Computed values

r2SCAN+rVV10 gives Sn2Ge6TeSSe6 (Cm, #8) (remark: doubtful: it includes the strain energy of another functional's geometry) a SnGe3SSe3–SnGe3TeSe3 mixing energy (Pm endmembers as reference) of 5.742 meV/atom.